formula & space group & case & method & result \\
\hline
BiMgLi$_3$Te & R3m & - & r2SCAN+rVV10 & calculated density 4.33 g/cm^3; energy above the lowest-energy combination of other phases 20 meV atom⁻¹; E$_{coh}$ per atom 2.79 eV/atom \\
BiMgSrNaTe & P4/nmm & - & vdW-DF3-opt2 & calculated density 4.94 g/cm^3; energy above the lowest-energy combination of other phases 19 meV atom⁻¹ \\
Ti$_9$ScN$_9$ & P$\bar{1}$ & - & DFT (r2SCAN) & calculated density 5.19 g/cm^3; energy above the lowest-energy combination of other phases 18 meV atom⁻¹; E$_{coh}$ per atom 6.60 eV/atom; DOS at the Fermi level 0.40 per eV per atom \\
Ni$_9$Li$_{24}$Ge$_2$O$_{25}$ & P$\bar{3}$1m & - & r2SCAN+U & calculated density 3.62 g/cm^3; energy above the lowest-energy combination of other phases 84 meV atom⁻¹ \\
Co$_3$NiS$_4$ & P$\bar{3}$m1 & - & r2SCAN+rVV10 & calculated density 5.38 g/cm^3; energy above the lowest-energy combination of other phases 15 meV atom⁻¹; E$_{coh}$ per atom 4.51 eV/atom; DOS at the Fermi level 0.25 per eV per atom \\
Fe6InRh5O18 & P-31m & - & r2SCAN+U & calculated density 6.33 g/cm^3 \\
CoMn$_2$GeN & P4/mmm & - & DFT (r2SCAN) & calculated density 7.01 g/cm^3; energy above the lowest-energy combination of other phases 172 meV atom⁻¹; E$_{coh}$ per atom 4.19 eV/atom; DOS at the Fermi level 0.51 per eV per atom \\
Mo$_2$BaO$_6$ & P4/m & - & DFT (r2SCAN) & calculated density 5.93 g/cm^3; energy above the lowest-energy combination of other phases 68 meV atom⁻¹; E$_{coh}$ per atom 5.85 eV/atom; DOS at the Fermi level 0.18 per eV per atom \\
Al$_9$Mn$_3$Y$_2$Ca$_4$ & P$\bar{3}$m1 & - & DFT (r2SCAN) & calculated density 3.34 g/cm^3; energy above the lowest-energy combination of other phases 9 meV atom⁻¹; E$_{coh}$ per atom 3.63 eV/atom; DOS at the Fermi level 0.41 per eV per atom \\
ordered NiSb$_{0.25}$As$_{0.75}$ & P$\bar{3}$m1 & - & DFT (PBEsol) & calculated density 8.23 g/cm^3; energy above the lowest-energy combination of other phases 34 meV atom⁻¹; DOS at the Fermi level 0.61 per eV per atom \\
GaAlTeSe2 & Cc & - & r2SCAN+rVV10 & calculated density 4.76 g/cm^3; energy above the lowest-energy combination of other phases 55 meV atom⁻¹; E$_{coh}$ per atom 3.63 eV/atom \\
TiSr$_2$SiO$_6$ & Pna2$_1$ & no spin & DFT (r2SCAN) & calculated density 4.28 g/cm^3; E$_{coh}$ per atom 6.28 eV/atom \\
C5H4 & Cm & - & rev-vdW-DF2 & calculated density 1.40 g/cm^3 \\
Ni$_5$Li$_3$OF$_{11}$ & P1 & - & r2SCAN+U & calculated density 4.35 g/cm^3; energy above the lowest-energy combination of other phases 60 meV atom⁻¹ \\
Li3Nb6O11 & P-3m1 & - & DFT (r2SCAN) & calculated density 5.38 g/cm^3; energy above the lowest-energy combination of other phases 121 meV atom⁻¹; E$_{coh}$ per atom 6.24 eV/atom; DOS at the Fermi level 0.04 per eV per atom \\
Sc$_4$C$_2$OCl$_2$ & P6$_3$mc & - & DFT (r2SCAN) & calculated density 3.30 g/cm^3; E$_{coh}$ per atom 5.95 eV/atom; DOS at the Fermi level 0.222 per eV per atom \\